Simulation summary

HSE06 ΔSCF on r2SCAN+rVV10 geometries run on F/a-Al2O3 at 7.2 F atoms nm⁻², surface Al atom (bonded to F and 2 O, and to C of the adsorbate; 1.0 Å below the adsorbate-free surface's top heavy atom) beside intact adsorbed MgCp2, coverage 0.90 per nm² (remark: its lab check passed, but had no case like this; one small patch, and a learned potential made the glass; the surface is metastable, as it has a lower form; partly dissociated, with a bond stretched by over 18%; its calibration, in a metal, may not carry over; a bond of the surface opens) finished: EB(Al 2p3/2) (adsorbate-free surface E_vac = 0, calibrated to one experimental line) = 80.99 eV